Within r²SCAN, Ni3Pd2RuGeSi2 (Amm2, #38) is found to have a Ru–neighbour distance averaged over the 11 closest atoms of 2.677 Å.